Calculated properties

Cu (Fm-3m, #225), Rh_Cu-N_i pair, 108-site supercell, 4.07 Å apart, sharing 1 host neighbour, N beside 6 Cu; DFT (r2SCAN); relaxation volume change ΔV_rel on pairing: 0.0 Å3; largest displacement among the host lattice atoms: 0.16 Å; q_Bader(Rh): -0.43 e; nearest Rh–Cu separation: 2.52 Å; displacement of Rh from the ideal lattice site: 0.05 Å; q_Bader(N): -1.20 e
Ru (P63/mmc, #194), Mg_Ru-C_i pair, 96-site supercell, 2.11 Å apart, sharing 4 host neighbours, C beside 5 Ru; DFT (r2SCAN); relaxation volume change ΔV_rel on pairing: -0.8 Å3; largest displacement among the host lattice atoms: 0.13 Å; q_Bader(Mg): 1.55 e; nearest Mg–Ru separation: 2.59 Å; displacement of Mg from the ideal lattice site: 0.14 Å; q_Bader(C): -0.95 e
Mo (Im-3m), B-C pair (interstitial B and interstitial C), 108-site supercell, 3.67 Å apart, sharing 1 host neighbour, B beside 6 Mo, C beside 6 Mo; DFT (r2SCAN); relaxation volume change ΔV_rel on pairing: -0.2 Å3; largest displacement among the host lattice atoms: 0.44 Å; q_Bader(B): -1.00 e; nearest B–Mo separation: 1.98 Å; q_Bader(C): -1.50 e; nearest C–Mo separation: 1.97 Å
Co (Fm-3m, #225), Ti_Co-N_i pair, 108-site supercell, 3.08 Å apart, sharing 3 host neighbours, N beside 6 Co; DFT (r2SCAN); relaxation volume change ΔV_rel on pairing: -0.4 Å3; largest displacement among the host lattice atoms: 0.12 Å; q_Bader(Ti): 1.32 e; nearest Ti–Co separation: 2.51 Å; displacement of Ti from the ideal lattice site: 0.05 Å; q_Bader(N): -1.21 e
Rh (Fm-3m, #225), pair formed by an off-center F_Rh substitutional defect and an interstitial C atom, 108-site supercell, 2.52 Å apart, sharing no host neighbours, C beside 5 Rh, F beside 4 Rh; DFT (r2SCAN); relaxation volume change ΔV_rel on pairing: -0.8 Å3; largest displacement among the host lattice atoms: 0.09 Å; q_Bader(C): -0.46 e; nearest C–Rh separation: 1.97 Å; q_Bader(F): -0.68 e; nearest F–Rh separation: 2.27 Å